trigonal Al<sub>3</sub>As<sub>2</sub>Sb (No. 156); PBEsol (remark: without LO-TO splitting); highest zone-center phonon: 373 cm⁻¹